Computed values

NbSb2 (space group C2/m), -1.2% biaxial strain in the (010) plane by PET-OMAD-S (machine-learned potential) => energy relative to the unstrained cell 3.983 meV/atom, mean in-plane stress, positive in tension -2.437 GPa
Ru2Ir2Cu3Al7 (space group P4mm), +2.4% biaxial strain in the (100) plane, other dimensions held by PET-OMAD-S (machine-learned potential) => energy relative to the unstrained cell 16.09 meV/atom, mean in-plane stress, positive in tension 7.690 GPa
TaNb3N4 (space group P-6m2), -1.6% uniaxial strain along [11-20] by PET-MAD-S 1.6 (machine-learned potential) => energy relative to the unstrained cell 3.942 meV/atom, uniaxial stress, positive in tension -7.318 GPa
GeSi5N8 (space group I-4, tetragonal), ε_biax = +3% in the (001) plane by GGA-PBEsol => energy relative to the unstrained cell 18.72 meV/atom, mean in-plane stress, positive in tension 10.25 GPa
tungsten disulfide (space group P63/mmc, hexagonal), ε_biax = +1.2% in the (0001) plane by LDA => energy relative to the unstrained cell 4.309 meV/atom, mean in-plane stress, positive in tension 3.642 GPa
TiMg7 (space group P-6m2, hexagonal), ε_biax = +0.75% in the (0001) plane by EAM (force field) => energy relative to the unstrained cell 0.727 meV/atom, mean in-plane stress, positive in tension 0.697 GPa
NiFeW4B4 (space group C2/m, monoclinic), ε_biax = +3% in the (100) plane, all other strains zero by MACE-MPA-0 (machine-learned potential) => energy relative to the unstrained cell 44.85 meV/atom, mean in-plane stress, positive in tension 21.01 GPa
Te5Se7 (space group P1, triclinic), ε_biax = +1% in the (001) plane by r2SCAN+D3(BJ) => energy relative to the unstrained cell 0.742 meV/atom, mean in-plane stress, positive in tension 0.412 GPa
ZnCdO2 (space group R3m, rhombohedral), ε_biax = -1% in the (11-20) plane by SevenNet-l3i5+D3(BJ) (machine-learned potential) => energy relative to the unstrained cell 1.368 meV/atom, mean in-plane stress, positive in tension -1.507 GPa
potassium tetrabromoplatinate(II) (space group P4/mmm, tetragonal), ε_biax = +2.4% in the (001) plane, all other strains zero by GGA-PBE => energy relative to the unstrained cell 3.023 meV/atom, mean in-plane stress, positive in tension 0.572 GPa
rhombohedral BTO, +2% strain along [0001], no Poisson relaxation by rigid-ion Morse (force field) (remark: doubtful) => energy relative to the unstrained cell 5.206 meV/atom, uniaxial stress, positive in tension 6.398 GPa
PtS2 (space group P-3m1), +2% uniaxial strain along [1-100] by PBE+D3(BJ) => energy relative to the unstrained cell 3.748 meV/atom, uniaxial stress, positive in tension 3.554 GPa
Si3As3N (space group P63/m, hexagonal), ε_biax = -1.5% in the (0001) plane by PET-OMat-S+D3(BJ) (machine-learned potential) => energy relative to the unstrained cell 2.055 meV/atom, mean in-plane stress, positive in tension -1.041 GPa
MgSnO2, ultrathin sheet, uniaxial strain of +1.5% parallel to the shortest primitive vector by PBE+D3 => energy relative to the unstrained cell 0.753 meV/atom, uniaxial stress, positive in tension 0.403 N/m
WTaO4 (space group P-421m, tetragonal), +1.5% uniaxial strain parallel to [100] by PET-OMat-S (machine-learned potential) => energy relative to the unstrained cell 1.073 meV/atom, uniaxial stress, positive in tension 1.863 GPa
2H delafossite copper gallium oxide, ε_biax = +3% in the (0001) plane, all other strains zero by PET-OMAD-S+D3(BJ) (machine-learned potential) => energy relative to the unstrained cell 18.81 meV/atom, mean in-plane stress, positive in tension 8.773 GPa